DFT results

* P21/c HfO2 with 6.25% Sr on the cation sublattice, 3.12% compensating vacancies on the O sublattice and sequential dopant filling of adjacent (010) cation planes (indexed in the polar cell), no external stress, supercell composition Hf30Sr2O62: LDA (remark: not checked against measurements) orientationally averaged ε∞ 4.86
* La/Nb co-doped tetragonal HfO2 (P42/nmc) with 3.12% La and 3.12% Nb on the cation sites, zero external stress, random alloy modelled by one Hf30LaNbO64 SQS: r2SCAN+rVV10 (remark: not checked against measurements; the tetragonal cell is distorted, and is tetragonal only on average) orientationally averaged ε∞ 4.75
* t-phase Hf0.5Zr0.5O2 (P42/nmc) with 6.25% Be (cation-site basis) and 3.12% compensating O vacancies (O-site basis), zero external stress, random alloy modelled by one Hf15Zr15Be2O62 SQS: HSE06 (remark: not checked against measurements; the tetragonal cell is distorted, and is tetragonal only on average) orientationally averaged ε∞ 4.38
* Y,Ge-codoped m-ZrO2 (P21/c), 6.25% Y and 3.12% Ge per cation site, compensating V_O on 1.56% of O sites, zero external stress, random alloy modelled by one Zr29Y2GeO63 SQS: PBEsol (remark: not checked against measurements) orientationally averaged ε∞ 5.16
* ZrO2 (polar orthorhombic, No. 29) doped with Sc and Nb on 3.12% and 3.12% of the cation sites respectively, zero external stress, random alloy modelled by one Zr30ScNbO64 SQS: HSE06 (remark: not checked against measurements) orientationally averaged ε∞ 4.71
* P21/c-phase Hf0.5Zr0.5O2 with 6.25% of the cation sites taken by Sc and 3.12% of the anion sites taken by F, zero external stress, random alloy modelled by one Hf15Zr15Sc2O62F2 SQS: HSE06 (remark: not checked against measurements) orientationally averaged ε∞ 4.32
* La,Y-codoped m-HfO2 (P21/c), 6.25% La and 6.25% Y per cation site, compensating V_O on 3.12% of O sites, zero external stress, random alloy modelled by one Hf28La2Y2O62 SQS: HSE06 (remark: not checked against measurements) orientationally averaged ε∞ 4.19
* Hf0.5Zr0.5O2:C (Pca2₁, C on 12.5% of cation sites), zero external stress, random alloy modelled by one Hf14Zr14C4O64 SQS: r²SCAN (remark: not checked against measurements) orientationally averaged ε∞ 4.54